- Pt7Ge (space group Fm-3m): r2SCAN density of states at the Fermi level with spin-orbit coupling 0.93 per eV per atom